compound  space group  system  theory  remark  net spin on the atom (in its Voronoi cell) [electrons]
o-HfO$_{2}$  No. 29  titanium-on-hafnium substitution neighboring an yttrium-on-hafnium substitution, charge 0, spin 1/2, about C1 symmetry, nucleus: Hf with 7 O at 2.04 to 2.22 Å, 3.19 Å from the atom with the most spin  DD-PBE0 on HSE06 geometries  a lower, rearranged state exists; the electron may be partly the host's own  -0.004